DFT results

MgZr3N in Cmcm, orthorhombic by r2SCAN meta-GGA -> C44 79.3 GPa, C55 73.0 GPa, C66 58.2 GPa